Calculated properties

PBEsol0 predicts that O4SiSn (P2, No. 3) has a calculated minimum direct band gap of 5.155 eV.

HSE06@PBE gives a 2D sheet of SeSn (biaxially strained in plane by +1%) a calculated minimum direct band gap of 1.451 eV.

HSE06@PBE predicts that a 2D sheet of Se3Y2 has an electron affinity χ of 4.20 eV.

r²SCAN+rVV10 predicts that MnNi (P-6m2, No. 187) (remark: not the ground state; doubtful) has a ΔEf of 0.33 eV per atom.

AM05 gives Ga2InNSb2 (P3m1, No. 156) an average DOS within approximately ±0.2 eV of the Fermi level of 0.264 states/eV per atom.

DFT (PBE) gives SnTi (P-3m1, No. 164) an average DOS within approximately ±0.2 eV of the Fermi level of 0.925 states/eV per atom, a mean carrier speed at the Fermi energy of 2.626 10⁵ m/s, a spin polarization P close to the Fermi level of -29.24 % and a maximum local spin moment of 0.867 μ_B.

DFT (PBEsol) gives Na2Cd3Te4 (P-43m) (at 1.5 GPa) a volume per atom of 32.0 Å³ per atom.

LAK gives BInSb2 (R3m, No. 160) a volume per atom of 27.8 Å³ per atom.

PET-MAD-S 1.6 (machine-learned potential) predicts that N4Nb3Ta (Pmm2, No. 25) has a volume per atom of 10.7 Å³ per atom.

PET-OMat-S (machine-learned potential) gives Co6NbTa (P-6m2, No. 187) (under uniaxial strain of -0.75% in the [11-20] direction) a volume per atom of 12.0 Å³ per atom.

DFT (PBE) predicts that Sc2Ta2Al3GaSi4 (C2) (-3% biaxial strain in the (001) plane) has a calculated band gap of 0.00 eV.

DFT (PBEsol) gives AgBaIn2Rh (I4mm, No. 107) a ΔEf of -0.30 eV per atom.

r2SCAN meta-GGA predicts that a 2D sheet of S2Ta has an average DOS within approximately ±0.2 eV of the Fermi level of 0.738 states/eV per atom and an average in-plane Young's modulus of the sheet of 112.1 N/m.

DFT (PBE) gives a 2D sheet of GeSe4Sn (biaxially strained in plane by +0.8%) a harmonic average of the effective mass of holes over crystal directions of 0.387 mₑ, an energy difference ΔE with respect to the unstrained lattice of 1.245 meV atom⁻¹ and a mean in-plane 2D stress (positive = tensile) of 0.630 N/m.

MACE-MPA-0 (machine-learned potential) gives Re2SSe3 (P3m1, No. 156) (remark: doubtful: it includes the strain energy of another functional's geometry) a ΔEf of -0.12 eV per atom.

DFT (PBEsol) gives Al5Ti3 (Pmmm, No. 47) an average DOS within approximately ±0.2 eV of the Fermi level of 0.581 states/eV per atom.

DFT (PBEsol) gives GeN2Zr (P4/mmm, No. 123) an average DOS within approximately ±0.2 eV of the Fermi level of 0.393 states/eV per atom and a mean carrier speed at the Fermi energy of 7.014 10⁵ m/s.

DFT (PBEsol) gives Co8GeSi3 (Pm, No. 6) (magnetic ordering: ferromagnetic) a net spin moment of 0.23 Bohr magnetons per atom.

r²SCAN+D3(BJ) predicts that WSe3 (Pm-3m) has a ΔEf of 0.25 eV per atom.

DFT (PBEsol) predicts that Al3InN4 (P3m1, No. 156) (under 10 GPa) has a CBM effective mass of 0.29 mₑ.

DFT (PBE) gives CuGdSb2 (P4/nmm, No. 129) a net spin moment of 1.72 Bohr magnetons per atom.

r2SCAN meta-GGA gives O6Sc2SnSr (R32, No. 155) a harmonic average of the effective mass of holes over crystal directions of 1.615 mₑ.

DFT (PBE) predicts that HfZrNb3CN4 (Imm2) (-1% biaxial strain in the (001) plane) has a volume per atom of 11.3 Å³ per atom.

DFT (PBE) gives Al3In (P6_3/mmc, No. 194) a volume per atom of 19.5 Å³ per atom.